r2SCAN+rVV10 gives Sb(0001) [R-3m] on top of ScSe(100) [Fm-3m] a work of separation (WoS) of 0.76 J m⁻², a shortest distance across the interface of 3.02 Å and a contact potential difference of 1.36 eV.

r2SCAN+rVV10 gives Fm-3m SnTe(110) on Pnma NdRhO3(100) a work of separation (WoS) of 1.23 J m⁻², a shortest distance across the interface of 2.10 Å and a dipole-induced potential shift at the interface of 0.13 eV.

r2SCAN+rVV10 gives Mo2GaC(0001) [P63/mmc] on top of HfW2(111) [Fd-3m] a work of separation (WoS) of 6.34 J m⁻², a shortest distance across the interface of 2.77 Å and a contact potential difference of -0.39 eV.

r2SCAN+rVV10 gives La10Si8O3(10-10) [P6/mmm] on top of Sr3P2O8(0001) [R-3m] (remark: this method failed a lab check: work of separation) a work of separation (WoS) of 0.96 J m⁻².

r2SCAN+rVV10 predicts that a film of Al(111) on N-terminated Ti3AlN(001) (remark: this method failed its lab check) has an interfacial cleavage energy of 2.39 J m⁻², a work of adhesion (lesser of the work of separation and twice the metal surface energy) of 2.06 J m⁻² and a Young's contact angle of 0 degrees.

r2SCAN+rVV10 predicts that a film of Mo(110) on Li3PO4(110) (remark: this method failed a lab check: a work of adhesion's change between two substrates) has an interfacial cleavage energy of 0.58 J m⁻², a work of adhesion (lesser of the work of separation and twice the metal surface energy) of 0.58 J m⁻² and a Young's contact angle of 146 degrees.

r2SCAN+rVV10 predicts that LiI(100) [Fm-3m] on top of Ca2Ge(100) [Pnma] has a work of separation (WoS) of 0.56 J m⁻², a shortest distance across the interface of 2.77 Å and a dipole-induced potential shift at the interface of 0.59 eV.

r2SCAN+rVV10 gives P42/mnm ZnF2(101) on R-3 MgPSe3(0001) a work of separation (WoS) of 0.26 J m⁻², a shortest distance across the interface of 2.90 Å and a dipole-induced potential shift at the interface of 0.16 eV.

r2SCAN+rVV10 gives CoAl(110) on MoSi-ended Mo5Si3(110) (W5Si3 structure) an interfacial cleavage energy of 4.02 J m⁻², a work of adhesion (lesser of the work of separation and twice the metal surface energy) of 4.02 J m⁻², a Young's contact angle of 60 degrees and an interfacial distance of 1.91 Å.

r2SCAN+rVV10 gives Y2Ge2O7(100) [P43212] on top of Ca2GeO4(101) [Pnma] a work of separation (WoS) of 1.58 J m⁻², a shortest distance across the interface of 2.20 Å and a dipole-induced potential shift at the interface of 3.08 eV.

r2SCAN+rVV10 predicts that Pnma ZrGe(110) on C2/m Zn2V2O7(021) (remark: this method failed a lab check: work of separation) has a work of separation (WoS) of 1.61 J m⁻².

r2SCAN+rVV10 predicts that ThIr5(10-10) [P6/mmm] on top of Si3Ge(210) [P-4m2] [diamond structure (310)] (remark: this method failed a lab check: work of separation) has a work of separation (WoS) of 3.88 J m⁻².

r2SCAN+rVV10 predicts that Pm-3n W(111) on P63/mmc Ho(0001) has a work of separation (WoS) of 4.21 J m⁻², a shortest distance across the interface of 2.95 Å and a contact potential difference of 1.11 eV.

r2SCAN+rVV10 gives InGaSb2(100) [P-4m2] [zincblende (110)] on top of AgInTe2(110) [I-42d] an interfacial separation energy per unit area of 0.96 J m⁻², a minimum film–substrate interatomic distance of 2.67 Å and a dipole-induced energy shift at the interface of -0.13 eV.

r2SCAN+rVV10 predicts that P-3m1 Ta2C(01-11) on P63/mmc AgAlO2(10-10) (remark: this method failed a lab check: work of separation) has a work of separation (WoS) of 2.06 J m⁻².

r2SCAN+rVV10 gives TiSi(001) [Pnma] on top of Zr3AlN(010) [Cmcm] a work of separation (WoS) of 3.13 J m⁻², a shortest distance across the interface of 2.57 Å and a contact potential difference of 0.05 eV.